First-principles data

TiPS4, 2D form, keeping the CrPS4 lattice; DFT-PBEsol; density of states within about 0.2 eV of the Fermi energy 0.358 states/eV per atom; spin polarization near the Fermi level -1.95 %; highest spin magnetic moment among all atomic sites 0.369 Bohr magnetons
strontium zinc vanadium oxide SrZnVO4 (I4mm); DFT-r2SCAN; density of states within about 0.2 eV of the Fermi energy 0.488 states/eV per atom; spin polarization near the Fermi level 95.91 %; highest spin magnetic moment among all atomic sites 0.723 Bohr magnetons
rocksalt ZrN (Fm-3m); DFT-PBEsol; density of states within about 0.2 eV of the Fermi energy 0.325 states/eV per atom; ⟨v_F⟩ 10.39 10⁵ m/s
niobium molybdenum chromium nitride Nb3MoCrN5 (P3m1), at a pressure of 6 GPa; DFT-PBEsol; density of states within about 0.2 eV of the Fermi energy 0.436 states/eV per atom
gadolinium yttrium silicide GdYSi4 (I-4m2); DFT (LDA); density of states within about 0.2 eV of the Fermi energy 0.499 states/eV per atom; spin polarization near the Fermi level -18.25 %; highest spin magnetic moment among all atomic sites 6.830 Bohr magnetons
ordered Hf0.5Ti0.5N (P-6m2); optB88-vdW; density of states within about 0.2 eV of the Fermi energy 0.283 states/eV per atom; ⟨v_F⟩ 4.719 10⁵ m/s
Mn2Cu3 intermetallic (I4/mmm), under uniaxial strain of -0.5% in the [100] direction; DFT-PBEsol; density of states within about 0.2 eV of the Fermi energy 0.629 states/eV per atom; spin polarization near the Fermi level -42.08 %; highest spin magnetic moment among all atomic sites 3.452 Bohr magnetons; ΔE vs. the undeformed cell 0.004 meV/atom; uniaxial stress (tension positive) 0.014 GPa
tantalum niobium tungsten carbide TaNbW2C4 (P2/m), (100) biaxial strain, ε = +1%; DFT-r2SCAN; density of states within about 0.2 eV of the Fermi energy 0.404 states/eV per atom; ΔE vs. the undeformed cell 3.927 meV/atom; average in-plane stress (tensile positive) 5.861 GPa
magnesium tin arsenide MgSnAs2 (R3m), under uniaxial strain of -1.5% in the [0001] direction; DFT-PBE (remark: doubtful); density of states within about 0.2 eV of the Fermi energy 0.074 states/eV per atom
IrCu intermetallic (P4/mmm), keeping the AlCu lattice; r²SCAN+rVV10; density of states within about 0.2 eV of the Fermi energy 0.855 states/eV per atom; ⟨v_F⟩ 4.687 10⁵ m/s; spin polarization near the Fermi level -18.54 %; highest spin magnetic moment among all atomic sites 0.770 Bohr magnetons
ordered Ge0.875Si0.125 (R3); DFT (LDA); density of states within about 0.2 eV of the Fermi energy 0.171 states/eV per atom
lead tin arsenide PbSnAs2 (R3m), keeping the PbGeAs2 lattice; DFT (LDA); density of states within about 0.2 eV of the Fermi energy 0.249 states/eV per atom; ⟨v_F⟩ 4.086 10⁵ m/s